crystal, system, functional, remark, "O 1s binding energy shift without final-state effects, relative to the O average in the defect-free film [eV]", initial-state ΔBE(O 1s) vs. the same atom without the defect [eV]
amorphous InGaZnO4 quenched at 270 K/ps, "O atom (bonded to 1 Ga and 2 Zn; to 1 In, 1 Ga and 2 Zn without the defect; 2.46 Å from the defect) at an O vacancy (charge +2; the missing O was bonded to 1 Ga and 2 Zn; nearest metals Zn at 2.2 Å, Zn at 2.4 Å, Ga at 2.5 Å, Ga at 2.7 Å and Ga at 2.7 Å)", r2SCAN, "not checked against measurements; a learned potential made the glass; includes a lasting rearrangement of the glass; without the cell's charged background, about 0.2 eV higher per unit of positive charge; with the core hole its sign may differ", 0.65, 0.18